According to PET-OMAD-S+D3(BJ) (machine-learned potential), MgZn2Te3 [Imm2] has an atomic volume of 29 Å³/atom.